Calculated properties

Within r²SCAN on HSE06 geometries, an interstitial Li atom neighboring a Fe atom occupying a Ga lattice site in β-gallia (space group C2/m) (charge +1, spin 5/2, on the Ga site with 6 O at a mean 2.00 Å, about C1 symmetry, nucleus: Fe with 6 O at 1.94 to 2.15 Å, part of the defect and with the most spin) (remark: transition-metal guests' couplings missed their lab check; the orbital term is left out, and may be large) is found to have an isotropic ⁵⁷Fe hyperfine coupling a of -16.6 MHz and an axial ⁵⁷Fe hyperfine coupling b (A∥ = a + 2b) of 0.13 MHz.

Within r²SCAN-D4/SMD//B3LYP-D4, the aqueous cleavage of the Si-F bond of Si(SiH3)3-F (a cluster model of silicon after a halogen's etch) by water (no further explicit waters, etchant at 1 mol/L, direct path with no adduct) (remark: this method missed its lab check) is found to have a Gibbs energy barrier at 25 °C (largest rise from the reactants or any minimum reached first) of 126.6 kJ/mol and a log10 of the Eyring rate per bond in s⁻¹ (25 °C, in pure water) of -9.4.

Within LDA, the tetragonal polymorph of ZrO2 (P42/nmc) with 3.12% of its cation sites taken by Ba and 6.25% by Nb (stress-free, one quasi-random Zr29Nb2BaO64 cell) (remark: the same calculation in r2SCAN+rVV10 missed its lab check) is found to have an energy relative to the polar Pca21 phase of -4.6 meV per formula unit.

Nb/Nb(110), single adatom at a close-packed step was studied in RPBE (remark: the slab's magnetism may be an artefact), where its energy at the step's foot relative to the terrace equals -1.180 eV.

Within r2SCAN, GaSb (F-43m) with O on 6.25% of the Sb sites (1.1×10²¹ cm⁻³) (periodic array of neutral dopants, at the undoped r2SCAN+rVV10 lattice, site symmetry 3m, no spin-orbit coupling) (remark: not checked against measurements; another form is close in energy, and other methods may prefer it; its carriers are neither clearly free nor bound; the conduction band edge is ill-defined) is found to have a shift on doping of the lowest level into which the conduction band edge splits of -1.056 eV, a spectral weight of the lowest level into which the conduction band edge splits of 52 %, a shift on doping of the second-lowest level into which the conduction band edge splits of 0.701 eV, a spectral weight of the second-lowest level into which the conduction band edge splits of 26 %, a shift on doping of the third-lowest level into which the conduction band edge splits of 1.148 eV and a spectral weight of the third-lowest level into which the conduction band edge splits of 14 %.

A freestanding 1.85-nm-thick (111)-oriented thin film of AlSc (space group Pm-3m) (19 atomic layers, both faces Al-terminated, 300 K, current along [10-1], by projection on atomic spheres) was studied in r2SCAN, where its share of the ballistic conductance (layer 7 from the top, Al) equals 0.6 %, its share of the ballistic conductance (layer 8 from the top, Sc) equals 10.9 %, its share of the ballistic conductance (layer 9 from the top, Al) equals 0.6 % and its share of the ballistic conductance (layer 10 from the top, Sc) equals 12.2 %.

Within r2SCAN, a Zr vacancy neighboring a F atom occupying an O lattice site in zircon (ZrSiO4) (in its lowest form at each charge) (remark: not checked against measurements) is found to have a lowest principal value of the elastic dipole (positive if it expands the crystal) (charge -1, Fermi level at the valence band top) of -2.1 eV, a middle principal value of the elastic dipole (positive if it expands the crystal) (charge -1, Fermi level at the valence band top) of 8.0 eV and a highest principal value of the elastic dipole (positive if it expands the crystal) (charge -1, Fermi level at the valence band top) of 14.6 eV.

Within ωB97M-V/C-PCM//B3LYP-D4, Si–O bond cleavage in Si(OH)3-OSiH3 (a cluster model of SiO2) by H3PO4 in aqueous solution (2 further explicit waters, etchant at 1 mol/L, associative path) (remark: this method missed its lab check) is found to have a Gibbs energy of the reactant complex relative to the separated reactants (25 °C) of 13.6 kJ/mol, a Gibbs energy of the first intermediate relative to the separated reactants (adduct, 25 °C) of 27.4 kJ/mol, a Gibbs energy of the second transition state relative to the separated reactants (H transfer, 25 °C) of 70.4 kJ/mol, a Gibbs energy of the third transition state relative to the separated reactants (Si-O breaks, 25 °C) of 57.2 kJ/mol and a Gibbs energy of the product complex relative to the separated reactants (25 °C) of 21.3 kJ/mol.

Within optB88-vdW//rev-vdW-DF2, BH2 on F-precovered Ir(211) (12.8 F/nm²) (1.09 nm² cell) (remark: the same calculation in rev-vdW-DF2 missed its lab check on clean surfaces; a bond is so stretched that an adsorbate may be little more than its pieces; the layer rearranges into a higher form than its reference, and a lower one may exist; an adsorbed state may be short-lived) is found to have a change in adsorption energy from the clean surface (positive if weaker) of 0.59 eV.

Within HSE06, a Zn substitutional neighboring a Sn substitutional in diamond cubic elemental silicon (net spin 1 μB at charge -1 and 0 μB at charge -2) (remark: such values missed their lab check) is found to have an emission width at 0 K (hole capture at charge -2) of 0.13 eV.

Within r²SCAN molecular dynamics, the recoil ejection of Hf from the surface of HfO2(-111) (monoclinic), bare then modified, O ⟶ 2 Br at 3.1 nm⁻² (kick along the outward normal to the Hf atom, which has 5 Hf-O and 2 Hf-Br bonds to the surface and lies 2.43 Å below the highest atom, 1.31 nm² cell at 0 K, one trajectory after a recoil of 18.24 eV, the departing fragment being the kicked atoms with any ligands that hung on them, less any that have broken away) (remark: may be off, as the trajectory didn't conserve energy well) is found to have a magnetic moment within the departing fragment's atomic spheres (at 172.72 fs) of 0.00 μB, a magnetic moment within the departing fragment's atomic spheres (at 271.72 fs) of 0.00 μB, a magnetic moment within the departing fragment's atomic spheres (at 316.24 fs) of 0.00 μB and a magnetic moment within the departing fragment's atomic spheres (at 365.6 fs) of 0.00 μB.

SiH2(NHtBu)2 adsorbed on bare bixbyite In2O3(111) (coverage 0.56 per nm², intact) was studied in HSE06-D3//r²SCAN+rVV10 (remark: not checked against measurements; at best metastable, as a reacted form is lower in r2SCAN+rVV10), where its adsorption energy (negative if bound) equals -2.20 eV.

An ordered monolayer of the carboxylic acid C7H5F9O2 (R-COOH → RCOO* + ½ H2, R = 1H,1H,2H,2H-perfluorohexyl) on adsorbate-free RuAl(110) (2.28 molecules per nm², 2 per cell) was studied in BEEF-vdW on rev-vdW-DF2 geometries (remark: not checked against measurements; r2SCAN+rVV10's magnetism here may be an artefact), where its reaction energy per molecule (from the uncoated surface and the gas, negative if favourable) equals -1.42 eV and its work function of the uncoated surface equals 4.92 eV.

The recoil ejection of AlCl2 from the surface of initially bare Al(100), then modified (added Cl: 18.9 per nm²) (kick along the outward normal to the group AlCl2 as a whole, which has 2 Al-Cl bonds to the surface and whose Al lies 1.30 Å below the highest atom, 1.27 nm² cell at 0 K, one trajectory after a recoil of 2.353 eV, the departing fragment being the kicked atoms with any ligands that hung on them, less any that have broken away) was studied in r²SCAN molecular dynamics (remark: may be off, as the trajectory didn't conserve energy well), where its greatest force pulling the departing fragment back equals 1.83 eV/Å and its rise of the departing fragment at the greatest force equals 0.76 Å.

Within r2SCAN, a Zn atom (bonded to 3 O; to 4 O without the defect; 3.94 Å from the defect) at an O vacancy (charge +2; the missing O was bonded to 3 Zn; nearest metals Zn at 2.1 Å, Zn at 2.7 Å, Zn at 2.7 Å, Ga at 3.2 Å and Zn at 3.3 Å) in gallium zinc oxide (amorphous, 1 Ga per 2 Zn) (remark: not checked against measurements; a learned potential made the glass; includes a lasting rearrangement of the glass; without the cell's charged background, about 0.2 eV higher per unit of positive charge; with the core hole its sign may differ) is found to have an initial-state Zn 1s binding-energy shift (relative to its element's mean in the defect-free film) of 1.13 eV and an initial-state Zn 1s binding-energy shift (relative to the same atom without the defect) of 1.00 eV.

The reaction O-VOCl2* + H2O → O-VCl2(OH)2* (addition across a double bond; following O-H* + VOCl3 → O-VOCl2* + HCl; the grafted V is bonded to one O of the surface) on α-cristobalite SiO2(101) with 4.9 single silanols per nm² (1.63 nm² cell) was studied in HSE06-D3(BJ)//r²SCAN+rVV10 (remark: not checked against measurements), where its adsorption energy before reaction (negative if bound) equals -0.73 eV, its reaction energy (from the separated reactants to the product) equals 0.51 eV and its reaction energy (from the separated reactants to the product, at the best site found) equals 0.35 eV.

An ordered monolayer of the carboxylic acid C12H25NO2 (R-COOH → RCOO* + H*, R = 11-aminoundecyl, H* on a surface anion) on bare m-ZrO2(-111) surface (2.25 molecules per nm², 1 per cell) was studied in rev-vdW-DF2 (remark: this kind of calculation missed its lab check; such changes were mostly too negative), where its change in work function on coating (the step in the vacuum level, with no band bending) equals -0.69 eV.

the gas-phase dissociation SMe⁺ (rearranged) → CH3 + S⁺ (parent molecule: methanethiyl radical) was studied in ωB97M-V//ωB97X-D3(BJ) (remark: not checked against measurements), where its dissociation energy at 0 K equals 5.70 eV.

Within r2SCAN, a Ga vacancy neighboring a Cd atom occupying a Ga lattice site in wurtzite gallium(III) nitride (net spin 2 μB at charge +2 and 1 μB at charge +1) (remark: the same atoms are lower as another defect; one charge would lose its carrier to a band; such barriers missed their lab check, and real ones can be far lower) is found to have a classical capture barrier from the configuration-coordinate curves (hole capture at charge +1) of 0.13 eV.

Within r2SCAN, a single interstitial Ge atom in a-TaB2 (relaxed from the largest voids, mean over sites) (remark: a learned potential made the glass) is found to have a Bader charge of Ge (at the easiest hop's saddle) of -0.07 e, a Bader volume of Ge (at the easiest hop's saddle) of 14.1 Å³, a magnetic moment of Ge (at the easiest hop's saddle) of 0 μB and a distance from Ge to its nearest atom (at the easiest hop's saddle) of 2.07 Å.

Within HSE06, an In substitutional in diamond (carbon) (net spin 1 μB at charge 0 and 0 μB at charge -1) (remark: such energies were too low in their lab check) is found to have a vertical emission energy if radiative (electron capture at charge 0) of 3.49 eV, a vertical photoionization energy (electron release from charge -1) of 3.84 eV, a vertical emission energy if radiative (hole capture at charge -1) of 1.45 eV and a vertical photoionization energy (hole release from charge 0) of 1.81 eV.

a lone gallium adatom on monolayer MoSe2 was studied in transition-state theory on r²SCAN+rVV10 (remark: this method missed its lab check on barriers; the program warned about an electronic state; may depend on the cell and k-mesh), where its rate per path of hopping in the easiest direction (25 °C) equals 1.3e+10 s⁻¹, its rate per path of hopping in the easiest direction (100 °C) equals 4.1e+10 s⁻¹ and its rate per path of hopping in the easiest direction (250 °C) equals 1.5e+11 s⁻¹.

decomposition of adsorbed RuCl2(CO)3 to adsorbed RuCl2(CO)2 and adsorbed CO on Ru(0001) with 11.8 preadsorbed Si atoms per nm² (1.02 nm² cell) was studied in optB88-vdW//rev-vdW-DF2 (remark: the same calculation in rev-vdW-DF2 missed its lab check on clean surfaces' barriers; the layer has a lower arrangement that the search missed; the barrier may be too high, as the path starts above the reactants' lowest state; the surface itself rearranges; the layer rearranges into a lower form than its reference), where its energy of the transition state relative to the gas-phase reactant equals -2.39 eV and its energy of the transition state less that on the clean surface, both relative to the gas equals 2.15 eV.

Within r²SCAN molecular dynamics, the recoil ejection of S from the surface of S/Cu(110) at a coverage of 2.8 atoms/nm² (kick along the outward normal to the S atom, which has 5 S-Cu bonds to the surface and is outermost, 0.72 nm² cell at 0 K) (remark: this method missed its lab check on differences between elements' cohesive energies; from the kinematics of one elastic head-on hit from behind, so not a sputtering threshold) is found to have a minimum He ion energy to give the threshold recoil of 13.8 eV, a minimum Ne ion energy to give the threshold recoil of 5.75 eV, a minimum Ar ion energy to give the threshold recoil of 5.51 eV, a minimum Kr ion energy to give the threshold recoil of 6.81 eV, a minimum Xe ion energy to give the threshold recoil of 8.63 eV and a minimum electron energy to give the threshold recoil of 74.2 keV.

Within PBEsol, Ni3Al (space group Pm-3m) (L12 structure, in tension along [100], other stresses relaxed) (remark: not checked against measurements; approximate; only a few wavevectors were tested) is found to have a true stress at the first instability (an elastic one) of 19.0 GPa and an engineering tensile strain at the first instability of 11.7 %.

Within PW6B95-D3(BJ)//ωB97X-D3(BJ), the product complex of the gas-phase silylation Co(acac)2 + Si2H6 → Co(SiH3)(acac) + SiH3OC(CH3)(CHC(CH3)(O)) (quartet; acac: acetylacetonate) (remark: not checked against measurements) is found to have an enthalpy at 298 K relative to the separated reactants of 43.8 kJ/mol.

Within r²SCAN ΔSCF, an In atom (neighbours O at 2.08, 2.13, 2.15, 2.25, 2.25 and 2.35 Å; nearest metal Zn at 2.99 Å) in amorphous multicomponent oxide with In, Ga and Zn cations in a mole ratio of 5:1:6 (defect-free, quenched sample 7) (remark: not checked against measurements; a learned potential made the glass) is found to have a core-level In 3d binding-energy shift (relative to its element's mean in the defect-free film) of -0.04 eV.

Within rev-vdW-DF2//r²SCAN+rVV10, the reaction Sn(NMe2)3* + F* → Sn vacancy + SnF(NMe2)3(g) at a top Sn atom (originally bonded to 6 F) on (001) facet of SnF4 (1.65 nm² cell) (remark: not checked against measurements; a state may be metastable) is found to have a desorption energy of the etch product of 3.98 eV.

Pd migration by the vacancy mechanism in NbC (space group Fm-3m) (on C's site, paired with a vacancy of C) was studied in r2SCAN, where its Bader charge of Pd (at the transition state) equals -0.84 e, its magnetic moment of Pd (at the transition state) equals 0 μB, its relaxation volume (at the transition state) equals 17.3 Å³, its shortest Pd-C distance (at the transition state) equals 2.10 Å and its shortest Pd-Nb distance (at the transition state) equals 2.46 Å.

Within r²SCAN+rVV10, the etch step (*Cl)2(*O)2AlCl → the surface without it + AlCl3(g) (AlCl3 leaving; once the site has reacted with 3 HCl) on clean alpha-Al2O3 (1-102) (1.22 nm² cell) (remark: the saddle covers only part of the step) is found to have a calculated gap of the thin slab with its surface states (at the transition state) of 4.82 eV.

a substitutional H on an O site in amorphous indium tungsten oxide (In/W = 14/1) (mean over sites) was studied in HSE06 (relaxed in HSE06) (remark: a learned potential made the glass; not checked against measurements; the RPA puts such levels lower in energy; single trapped electrons weren't searched, and may be lower in hybrids; some of its traps are shallow in r2SCAN, and may ionise in a larger cell; leaves out sites that trap nothing; at some sites another trap is over 1 eV lower), where its transition level below conduction band (+1/-1) equals -1.12 eV and its transition level below conduction band (+1/-1, after any downhill hop at each charge) equals -1.21 eV.

a freestanding (100)-oriented antipolar Pbca Hf0.5Zr0.5O2 thin film with a thickness of 6 cation layers (indexed on a 10.0 × 5.2 × 5.1 Å cell, Hf and Zr in alternate planes, with 1 × (O replaced by NH) on each face per 27 Å² cell) was studied in r²SCAN+rVV10 (remark: not checked against measurements; the bare film is only metastable), where its energy change from the bare film (per O replaced by NH, taking up NH3 and giving off H2O, negative if favorable) equals 1.184 eV.